Simulation summary

r2SCAN+U predicts that the (10-1) surface of CrB₂F₈ (C2/c, #15) (outermost layer F, subsurface F and B) has a direction-averaged surface stress (tensile positive) of 0.3 N/m.

r2SCAN+U gives the (111) surface of yttrium titanium vanadium oxide Y₂TiVO₆ (P2₁/c, #14) (outermost layer 3 O, subsurface O, from the bulk band edges) an ionization energy of 3.92 eV.